Simulation summary

| Compound | Symmetry | Method | Remark | Highest zone-center phonon frequency [cm-1] |
|---|---|---|---|---|
| C6H8N2O2Te | P21/c | rVV10 | without LO-TO splitting | 3452 |
| ordered ZnSe<sub>0.5</sub>Te<sub>0.5</sub> | P3m1 | Stillinger-Weber (force field) | without LO-TO splitting | 319 |
| MgHg<sub>2</sub>Te<sub>3</sub> | P-3m1 | DFT-PBEsol | without LO-TO splitting | 189 |
| ScIrFeB<sub>2</sub> | I-4m2 | DFT-PBEsol | without LO-TO splitting | 571 |
| Mg3Hg2Se2Te3 | Imm2 | MACE-MPA-0 (machine-learned potential) | without LO-TO splitting | 258 |
| Ru<sub>2</sub>CoSn | F-43m | PET-OMat-S (machine-learned potential) | without LO-TO splitting | 197 |
| Ca2Ni2Cu | Immm | DFT-PBEsol | without LO-TO splitting | 235 |
| HfTiNbPb | P4mm | HSE12 | without LO-TO splitting | 263 |
| CoRuNi<sub>2</sub>Cu<sub>8</sub> | I4/mmm | MACE-MPA-0 (machine-learned potential) | without LO-TO splitting | 247 |
| Mo<sub>3</sub>Au<sub>2</sub> | I4/mmm | hybrid DFT (HSE06) | without LO-TO splitting | 286 |
| ZrRuCuAl | F-43m | MACE-MPA-0 (machine-learned potential) | without LO-TO splitting | 254 |
| RuNiPtAl | F-43m | SOGGA | without LO-TO splitting | 282 |
| KMgAsO<sub>4</sub> | I-4 | DFT (r2SCAN) | without LO-TO splitting | 899 |
| HfFe<sub>6</sub>Ir | P4/mmm | SevenNet-0 (machine-learned potential) | doubtful: it relaxed to a cell whose proportions differ from the given one's by over 8%; without LO-TO splitting | 238 |
| TiFeCoIn | F-43m | DFT (r2SCAN) | without LO-TO splitting | 258 |
| Hg<sub>2</sub>SiTe<sub>4</sub> | I-42m | vdW-DF2 | without LO-TO splitting | 312 |